ordered BeGe₀.₅Si₀.₅As₂ (I4̄), neutral silicon-on-beryllium antisite (site 2 of 2), 40-site supercell, all Δμ = 0 relative to the elemental phases
functional: PBEsol
formation energy: 2.18 eV

Ti2SiGe (Pmmm), neutral Si vacancy, 32-atom cell, from the pure elements
functional: PBE
remark: doubtful: it includes the strain energy of another functional's geometry
formation energy: 1.62 eV